PBEsol gives AlAs6Ga4In in Cm (+3.6% biaxial strain parallel to (001)) (remark: without LO-TO splitting) a maximum zone-center phonon frequency (no LO-TO splitting) of 336 1/cm.

PBEsol predicts that TiCoNiAl in P4mm (remark: without LO-TO splitting) has a maximum zone-center phonon frequency (no LO-TO splitting) of 359 1/cm.

PBE gives MoAg in Cmmm (remark: without LO-TO splitting) a maximum zone-center phonon frequency (no LO-TO splitting) of 197 1/cm.

PBEsol predicts that AsBrCu2 in P3m1 (remark: without LO-TO splitting) has a maximum zone-center phonon frequency (no LO-TO splitting) of 287 1/cm.